{"formula": "hexagonal Hf₄C₂BiTe", "sg": "P6̄m2", "xc": "DFT-r2SCAN", "main component Vzz of the EFG tensor at Te [×10²¹ V/m²]": 14.8, "ηQ(Te)": 0.00}
{"formula": "monoclinic CoCaTeO₆", "sg": "Cc", "xc": "r2SCAN+U", "main component Vzz of the EFG tensor at Ca [×10²¹ V/m²]": -1.93, "ηQ(Ca)": 0.21, "absolute value of eQV_zz/h at the calcium nucleus [MHz]": 1.91, "maximum calcium nuclear quadrupole resonance (NQR) frequency [MHz]": 0.407, "main component Vzz of the EFG tensor at Co [×10²¹ V/m²]": -17.1, "ηQ(Co)": 0.07}
{"formula": "monoclinic Ho₃SbO₃", "sg": "C2/m", "xc": "DFT-r2SCAN", "main component Vzz of the EFG tensor at Sb [×10²¹ V/m²]": 3.83, "ηQ(Sb)": 0.27, "absolute value of eQV_zz/h at the antimony nucleus [MHz]": 50.3, "maximum antimony nuclear quadrupole resonance (NQR) frequency [MHz]": 14.9}
{"formula": "monoclinic SnAg₂Pd₆", "sg": "C2/m", "xc": "DFT-r2SCAN", "main component Vzz of the EFG tensor at Ag [×10²¹ V/m²]": -1.50, "ηQ(Ag)": 0.30, "main component Vzz of the EFG tensor at Sn [×10²¹ V/m²]": -0.90, "ηQ(Sn)": 0.40}
{"formula": "tetragonal TaRb₃Cl₇", "sg": "P4/mbm", "xc": "r2SCAN+rVV10", "main component Vzz of the EFG tensor at Ta [×10²¹ V/m²]": 29.8, "ηQ(Ta)": 0.08, "absolute value of eQV_zz/h at the tantalum nucleus [MHz]": 2286, "maximum tantalum nuclear quadrupole resonance (NQR) frequency [MHz]": 490}
{"formula": "monoclinic Cs₄P₂Se₉", "sg": "C2/c", "xc": "r2SCAN+rVV10", "main component Vzz of the EFG tensor at P [×10²¹ V/m²]": 3.44, "ηQ(P)": 0.44}
{"formula": "monoclinic C₉H₈BrIOSe", "sg": "P2₁", "xc": "r2SCAN+rVV10", "main component Vzz of the EFG tensor at O [×10²¹ V/m²]": 15.3, "ηQ(O)": 0.91, "absolute value of eQV_zz/h at the oxygen nucleus [MHz]": 9.49, "maximum oxygen nuclear quadrupole resonance (NQR) frequency [MHz]": 2.55, "main component Vzz of the EFG tensor at Se [×10²¹ V/m²]": -52.6, "ηQ(Se)": 0.61}
{"formula": "CdInIO6", "sg": "P-31c", "xc": "DFT-r2SCAN", "main component Vzz of the EFG tensor at I [×10²¹ V/m²]": 2.45, "ηQ(I)": 0.00, "absolute value of eQV_zz/h at the iodine nucleus [MHz]": 40.8, "maximum iodine nuclear quadrupole resonance (NQR) frequency [MHz]": 12.2, "main component Vzz of the EFG tensor at O [×10²¹ V/m²]": 14.1, "ηQ(O)": 0.64}
{"formula": "rhombohedral AgMg₁₆Sr₂", "sg": "R3m", "xc": "DFT-r2SCAN", "main component Vzz of the EFG tensor at Ag [×10²¹ V/m²]": 2.30, "ηQ(Ag)": 0.00}
{"formula": "Ca2Pd2Cu", "sg": "Immm", "xc": "DFT-r2SCAN", "main component Vzz of the EFG tensor at Ca [×10²¹ V/m²]": -2.05, "ηQ(Ca)": 0.95, "absolute value of eQV_zz/h at the calcium nucleus [MHz]": 2.02, "maximum calcium nuclear quadrupole resonance (NQR) frequency [MHz]": 0.391, "main component Vzz of the EFG tensor at Pd [×10²¹ V/m²]": 12.5, "ηQ(Pd)": 0.96}
{"formula": "monoclinic W₂InTlO₈", "sg": "C2/c", "xc": "DFT-r2SCAN", "main component Vzz of the EFG tensor at W [×10²¹ V/m²]": 20.5, "ηQ(W)": 0.72}
{"formula": "hexagonal Cu₃BaTe₃", "sg": "P6₃/m", "xc": "r2SCAN+rVV10", "main component Vzz of the EFG tensor at Ba [×10²¹ V/m²]": -3.85, "ηQ(Ba)": 0.00, "absolute value of eQV_zz/h at the barium nucleus [MHz]": 22.0, "maximum barium nuclear quadrupole resonance (NQR) frequency [MHz]": 11.0, "main component Vzz of the EFG tensor at Cu [×10²¹ V/m²]": 0.60, "ηQ(Cu)": 0.89}
{"formula": "triclinic Be₂YbH₆", "sg": "P1̄", "xc": "DFT-r2SCAN", "main component Vzz of the EFG tensor at Be [×10²¹ V/m²]": 0.61, "ηQ(Be)": 0.19, "absolute value of eQV_zz/h at the beryllium nucleus [MHz]": 0.783, "maximum beryllium nuclear quadrupole resonance (NQR) frequency [MHz]": 0.394}
{"formula": "orthorhombic CaAgLiI₄", "sg": "Imma", "xc": "r2SCAN+rVV10", "main component Vzz of the EFG tensor at Li [×10²¹ V/m²]": 0.036, "ηQ(Li)": 0.32, "absolute value of eQV_zz/h at the lithium nucleus [MHz]": 0.035, "maximum lithium nuclear quadrupole resonance (NQR) frequency [MHz]": 0.018, "main component Vzz of the EFG tensor at Ag [×10²¹ V/m²]": -4.13, "ηQ(Ag)": 0.56}
{"formula": "RhPtBi2", "sg": "P-3m1", "xc": "DFT-r2SCAN", "main component Vzz of the EFG tensor at Rh [×10²¹ V/m²]": -3.07, "ηQ(Rh)": 0.00, "main component Vzz of the EFG tensor at Bi [×10²¹ V/m²]": 12.2, "ηQ(Bi)": 0.00, "absolute value of eQV_zz/h at the bismuth nucleus [MHz]": 124, "maximum bismuth nuclear quadrupole resonance (NQR) frequency [MHz]": 20.7}
{"formula": "orthorhombic Fe₁₀LaSi₂", "sg": "Immm", "xc": "DFT-r2SCAN", "main component Vzz of the EFG tensor at La [×10²¹ V/m²]": 11.5, "ηQ(La)": 0.09, "absolute value of eQV_zz/h at the lanthanum nucleus [MHz]": 57.3, "maximum lanthanum nuclear quadrupole resonance (NQR) frequency [MHz]": 12.3, "main component Vzz of the EFG tensor at Si [×10²¹ V/m²]": -2.44, "ηQ(Si)": 0.97}